| Compound | Symmetry | Case | Theory | Result |
|---|---|---|---|---|
| Na2SiTeO6 | R3 | - | r2SCAN | formation enthalpy -2.0 eV/atom |
| Nb5Si3 | I4/mcm | (110) surface | PBE | surface energy γ 2.5 J/m^2 |
| ZrCu5Sb | #129 | - | r2SCAN | formation enthalpy -0.2 eV/atom |
| cadmium dichloride | #141 | - | r²SCAN+D4 | net magnetic moment μ 0.0 μ_B/atom |